Relaxed structures from a DFT study of RuCpEt(CO)2 adsorbed on TiN(111), with a full layer of O in the places of the next N

They can include metastable forms and reference structures, such as a clean host or a free molecule. Learned potentials proposed many of the starting structures, and made any amorphous part.

A slab (C9H10N36O26RuTi48), relaxed in r2SCAN+rVV10 with the first 48 atoms held:
130
Lattice="10.3475 0 0 -5.1737 8.9612 0 0 0 30" pbc="T T F"
O 1.725 0 5
O 6.898 0 5
O -0.862 1.494 5
O 4.311 1.494 5
O 1.725 2.987 5
O 6.898 2.987 5
O -0.862 4.481 5
O 4.311 4.481 5
O -3.449 5.974 5
O 1.725 5.974 5
O -0.862 7.468 5
O 4.311 7.468 5
Ti 3.449 0 5.95
Ti 8.623 0 5.95
Ti 0.862 1.494 5.95
Ti 6.036 1.494 5.95
Ti -1.725 2.987 5.95
Ti 3.449 2.987 5.95
Ti 0.862 4.481 5.95
Ti 6.036 4.481 5.95
Ti -1.725 5.974 5.95
Ti 3.449 5.974 5.95
Ti -4.311 7.468 5.95
Ti 0.862 7.468 5.95
N 0 0 7.17
N 5.174 0 7.17
N 2.587 1.494 7.17
N 7.761 1.494 7.17
N 0 2.987 7.17
N 5.174 2.987 7.17
N -2.587 4.481 7.17
N 2.587 4.481 7.17
N 0 5.974 7.17
N 5.174 5.974 7.17
N -2.587 7.468 7.17
N 2.587 7.468 7.17
Ti 1.725 0 8.389
Ti 6.898 0 8.389
Ti -0.862 1.494 8.389
Ti 4.311 1.494 8.389
Ti 1.725 2.987 8.389
Ti 6.898 2.987 8.389
Ti -0.862 4.481 8.389
Ti 4.311 4.481 8.389
Ti -3.449 5.974 8.389
Ti 1.725 5.974 8.389
Ti -0.862 7.468 8.389
Ti 4.311 7.468 8.389
N 3.45 0.001 9.609
N 8.624 0.001 9.608
N 0.864 1.494 9.609
N 6.037 1.495 9.608
N -1.723 2.989 9.609
N 3.45 2.989 9.609
N 0.863 4.482 9.609
N 6.037 4.483 9.609
N -1.725 5.976 9.61
N 3.45 5.976 9.61
N -4.311 7.469 9.611
N 0.862 7.469 9.61
Ti 0 0.003 10.821
Ti 5.174 0.004 10.818
Ti 2.59 1.495 10.82
Ti 7.763 1.495 10.818
Ti 0.003 2.989 10.819
Ti 5.176 2.991 10.819
Ti -2.587 4.483 10.82
Ti 2.587 4.483 10.818
Ti 0 5.976 10.819
Ti 5.175 5.976 10.821
Ti -2.585 7.471 10.821
Ti 2.588 7.473 10.819
N 1.725 0.001 12.06
N 6.901 0 12.056
N -0.86 1.494 12.057
N 4.311 1.495 12.056
N 1.724 2.989 12.058
N 6.899 2.992 12.055
N -0.861 4.486 12.059
N 4.313 4.484 12.058
N -3.447 5.976 12.063
N 1.725 5.977 12.058
N -0.861 7.469 12.06
N 4.314 7.47 12.06
Ti 3.457 0.014 13.303
Ti 8.629 0.012 13.303
Ti 0.871 1.506 13.302
Ti 6.041 1.503 13.28
Ti -1.717 2.995 13.288
Ti 3.458 2.997 13.291
Ti 0.867 4.49 13.307
Ti 6.043 4.488 13.311
Ti -1.721 5.984 13.314
Ti 3.454 5.986 13.302
Ti -4.304 7.479 13.31
Ti 0.867 7.482 13.303
O -0.001 0.001 14.232
O 5.174 0.004 14.232
O 2.59 1.496 14.234
O 7.762 1.495 14.228
O 0.001 2.989 14.23
O 5.177 2.985 14.231
O 2.582 4.484 14.219
O 7.761 4.475 14.23
O 0.001 5.975 14.23
O 5.172 5.972 14.229
O -2.583 7.473 14.223
O 2.586 7.471 14.226
H 3.95 4.071 16.24
H 7.017 2.091 16.336
H 2.44 6.016 16.646
H 4.425 1.588 16.803
H 4.122 6.532 16.757
O -3.293 6.119 16.88
C 3.365 5.895 17.223
C 6.541 2.058 17.303
C 3.788 4.441 17.253
C 6.477 5.277 17.416
C 5.178 1.773 17.554
H 3.007 3.827 17.711
H 3.173 6.29 18.222
Ru 5.592 3.904 18.291
C 7.19 2.265 18.562
H 8.234 2.491 18.706
C 4.961 1.821 18.959
H 4.029 1.631 19.468
C 6.216 2.12 19.578
C 5.116 5.056 19.656
O 4.841 5.748 20.535
H 6.388 2.222 20.638

A slab (C9H10N36O26RuTi48), relaxed in r2SCAN+rVV10 with the first 48 atoms held:
130
Lattice="10.3475 0 0 -5.1737 8.9612 0 0 0 30" pbc="T T F"
O 1.725 0 5
O 6.898 0 5
O -0.862 1.494 5
O 4.311 1.494 5
O 1.725 2.987 5
O 6.898 2.987 5
O -0.862 4.481 5
O 4.311 4.481 5
O -3.449 5.974 5
O 1.725 5.974 5
O -0.862 7.468 5
O 4.311 7.468 5
Ti 3.449 0 5.95
Ti 8.623 0 5.95
Ti 0.862 1.494 5.95
Ti 6.036 1.494 5.95
Ti -1.725 2.987 5.95
Ti 3.449 2.987 5.95
Ti 0.862 4.481 5.95
Ti 6.036 4.481 5.95
Ti -1.725 5.974 5.95
Ti 3.449 5.974 5.95
Ti -4.311 7.468 5.95
Ti 0.862 7.468 5.95
N 0 0 7.17
N 5.174 0 7.17
N 2.587 1.494 7.17
N 7.761 1.494 7.17
N 0 2.987 7.17
N 5.174 2.987 7.17
N -2.587 4.481 7.17
N 2.587 4.481 7.17
N 0 5.974 7.17
N 5.174 5.974 7.17
N -2.587 7.468 7.17
N 2.587 7.468 7.17
Ti 1.725 0 8.389
Ti 6.898 0 8.389
Ti -0.862 1.494 8.389
Ti 4.311 1.494 8.389
Ti 1.725 2.987 8.389
Ti 6.898 2.987 8.389
Ti -0.862 4.481 8.389
Ti 4.311 4.481 8.389
Ti -3.449 5.974 8.389
Ti 1.725 5.974 8.389
Ti -0.862 7.468 8.389
Ti 4.311 7.468 8.389
N 3.45 0.001 9.609
N 8.624 0.002 9.609
N 0.864 1.494 9.609
N 6.037 1.495 9.608
N -1.723 2.988 9.609
N 3.45 2.989 9.609
N 0.864 4.482 9.608
N 6.036 4.483 9.609
N -1.724 5.976 9.609
N 3.45 5.976 9.61
N -4.311 7.47 9.611
N 0.863 7.469 9.61
Ti 0.001 0.004 10.823
Ti 5.175 0.004 10.821
Ti 2.589 1.495 10.818
Ti 7.761 1.495 10.82
Ti 0.002 2.989 10.819
Ti 5.177 2.99 10.82
Ti -2.586 4.483 10.817
Ti 2.588 4.484 10.819
Ti 0.001 5.976 10.818
Ti 5.175 5.975 10.821
Ti -2.585 7.47 10.821
Ti 2.588 7.472 10.819
N 1.725 0.001 12.063
N 6.902 0.001 12.059
N -0.859 1.493 12.058
N 4.312 1.495 12.057
N 1.724 2.988 12.057
N 6.899 2.99 12.055
N -0.86 4.485 12.055
N 4.312 4.484 12.057
N -3.448 5.979 12.06
N 1.726 5.977 12.058
N -0.86 7.47 12.058
N 4.314 7.469 12.063
Ti 3.457 0.015 13.305
Ti 8.626 0.015 13.307
Ti 0.87 1.509 13.308
Ti 6.045 1.504 13.296
Ti -1.717 2.995 13.278
Ti 3.458 2.997 13.288
Ti 0.867 4.492 13.306
Ti 6.045 4.489 13.296
Ti -1.718 5.983 13.302
Ti 3.456 5.987 13.307
Ti -4.304 7.481 13.322
Ti 0.868 7.481 13.3
O 0 0.002 14.229
O 5.175 0.003 14.233
O 2.59 1.497 14.232
O 7.76 1.498 14.232
O 0 2.991 14.23
O 5.177 2.987 14.232
O -2.584 4.482 14.23
O 2.58 4.481 14.216
O 0 5.973 14.23
O 5.175 5.973 14.227
O -2.58 7.468 14.223
O 2.588 7.467 14.231
H 4.192 4.265 16.121
H 7.463 3.305 16.312
H 5.194 2.025 16.94
H 1.858 3.849 16.931
H 3.524 5.699 16.884
O -3.979 7.252 16.924
C 3.849 4.673 17.071
C 7.066 3.169 17.305
C 6.085 6.262 17.443
C 5.879 2.475 17.643
C 2.704 3.852 17.631
H 2.982 2.808 17.798
Ru 5.631 4.673 18.276
C 7.663 3.637 18.52
H -1.763 4.193 18.599
H 2.341 4.25 18.581
C 5.715 2.526 19.052
C 4.669 5.606 19.549
H 4.914 2.076 19.618
C 6.832 3.241 19.593
O 4.07 6.178 20.35
H 7.006 3.443 20.639
